Calculated properties

ordered Sn$_{0.25}$Si$_{0.75}$C in P$\bar{4}$3m, No. 215 by LAK -> alloy formation enthalpy from the F$\bar{4}$3m parent compounds SnC and SiC 123.2 meV per atom